{"formula": "monoclinic Cr2 O7 Y2", "sg": "C2/m, #12", "xc": "r2SCAN+U", "computed least direct gap [eV]": 2.05}